Computed values

r2SCAN gives the (11$\bar{2}$0) intermetallic AgAl$_3$ surface (P$\bar{6}$m2, no. 187) (7.2-Å-thick slab) (remark: doubtful) a DOS within ~0.2 eV of E$_F$ of 0.423 states/eV per atom.
PBEsol predicts that the (010) face of magnesium silver nitride (MgAgN) (Pnma, no. 62) (5.4-Å-thick slab) has a workfunction of 4.40 eV.